Simulation summary

Mn₃Al₂Sn in Cmmm, No. 65
functional: PET-OMat-S (machine-learned potential)
compression modulus: 106 GPa